DFT results

crystal & symmetry & method & ΔE$_{f}$ [eV atom⁻¹] & lab value \\
\hline
Sc$_{2}$TiO$_{5}$ & C2/m & r²SCAN & -3.61 & - \\
6R-lead diiodide & - & r2SCAN+rVV10 & -0.73 & PbI2 (P-3m1): formation enthalpy -175.48 kJ/mol (298 K) \\
YCuIn & P$\bar{6}$2m & r²SCAN & -0.50 & - \\
Ir3Zn & P-6m2 & r²SCAN & -0.04 & - \\
Ca$_{4}$Cu$_{3}$P$_{3}$ & R3m & r²SCAN & -0.89 & - \\
CsPt$_{2}$Sb$_{2}$ & I4/mmm & r2SCAN+rVV10 & -0.47 & - \\
BaNb$_{2}$O$_{3}$(PO$_{4}$)$_{2}$ & R$\bar{3}$c & r²SCAN & -2.87 & - \\
CaZnP$_{2}$O$_{7}$ & P2$_{1}$ & r2SCAN+rVV10 & -2.59 & - \\
CdP$_{2}$H$_{6}$I$_{2}$ & Imma & r2SCAN+rVV10 & -0.23 & - \\
Rb4P2S6 & C2/m & r²SCAN & -1.08 & - \\
Rb$_{4}$In$_{2}$O$_{3}$ & C2/m & optB86b-vdW & -1.21 & - \\
indium tellurate (In$_{2}$TeO$_{6}$) & P312 & r2SCAN+rVV10 & -1.56 & - \\
K3Mg2F7 & I4/mmm & r²SCAN & -3.47 & - \\
α-germanium(II) selenide & - & r2SCAN+rVV10 & -0.21 & formation enthalpy -50.3 kJ/mol (298.15 K, fluorine combustion calorimetry) \\
SmZnPO & R$\bar{3}$m & r²SCAN & -2.06 & - \\
Tl$_{2}$Ti$_{2}$O$_{7}$ & Fd$\bar{3}$m & r2SCAN+rVV10 & -2.16 & - \\